Q: What does DFT (PBEsol) give for hexagonal SrCuSi in P6$_{3}$/mmc?
A: The ΔE$_{f}$ is -0.35 eV/atom.

Q: What does DFT (r2SCAN) give for triclinic Er$_{4}$Cu(C$_{2}$O$_{4}$)$_{2}$(HPO$_{3}$)$_{4}$(OH)·7H$_{2}$O in P1?
A: The ΔE$_{f}$ is -1.78 eV/atom.

Q: What does r²SCAN+rVV10 give for tetragonal KCuTe in P4/nmm?
A: The ΔE$_{f}$ is -0.62 eV/atom.

Task: estimate the DFT (r2SCAN) result for monoclinic Mo$_{3}$Si$_{6}$H in C2 (no spin).
Answer: ΔE$_{f}$ -0.27 eV/atom

Q: What does DFT (r2SCAN) give for orthorhombic Li$_{2}$Mg$_{2}$AlP$_{3}$ in Imm2?
A: The ΔE$_{f}$ is -0.84 eV/atom.

Task: estimate the DFT (PBE) result for PtIn3 in P42/mnm.
Answer: ΔE$_{f}$ -0.21 eV/atom

Task: estimate the DFT (r2SCAN) result for rhombohedral ordered Zr$_{0.5}$Ti$_{0.5}$C in R$\bar{3}$m.
Answer: ΔE$_{f}$ -0.93 eV/atom

When Na2MoO4 (Fd-3m) is measured, the formation enthalpy is -364 kcal/mol (298 K).
Task: estimate the DFT (PBEsol) result for monoclinic Na$_{2}$MoO$_{4}$ in C2/m.
Answer: ΔE$_{f}$ -2.04 eV/atom